| Crystal | Space group | Case | Method | Remark | Formation enthalpy [eV] |
|---|---|---|---|---|---|
| TiNb2Zn6 | P6/mmm | neutral H interstitial, 27-atom cell, from the pure elements | DFT (r2SCAN) | - | 0.09 |
| tetragonal Ba2CuZn3Sn4 | P-4m2, no. 115 | neutral He interstitial defect, 30-site supercell, all Δμ = 0 relative to the elemental phases | r2SCAN+SOC | doubtful: it includes the strain energy of another functional's geometry | 1.30 |
| NbNi2Al | P63/mmc | neutral Ni-on-Nb antisite, 32-atom cell, from the pure elements | DFT-PBEsol | - | 1.73 |
| rhombohedral Sc6BiO12 | R-3, no. 148 | neutral Sc-site vacancy, 38-site supercell, all Δμ = 0 relative to the elemental phases | hybrid DFT (HSE06) | doubtful: it includes the strain energy of another functional's geometry | 11.88 |